DFT results

PBEsol predicts that Au3In (#59) has a ρ(300 K) of 9 uOhm cm.
r2SCAN predicts that AlC3Nb4 MAX phase has a ρ(300 K) of 42 uOhm cm. When it is measured, the resistivity is 44.4 μΩ cm (ceramic, 298 K, spark plasma sintered, under 6 wt% Nb2AlC and Al3Nb impurities).
PBEsol predicts that Er6LiS8 (#225) has a ρ(300 K) of 20 uOhm cm.
PBEsol gives BaGa (#166) a ρ(300 K) of 91 uOhm cm.